At the r²SCAN with semicore states level, an In atom (bonded to 6 O at 2.10 to 2.35 Å) in a-InGaZnO4 obtained at a quenching rate of 3 K ps⁻¹ (defect-free, quenched sample 8) (remark: such values missed their lab check, which had only other elements; a learned potential made the glass) shows a quadrupole coupling C_Q of ¹¹⁵In of -236 MHz.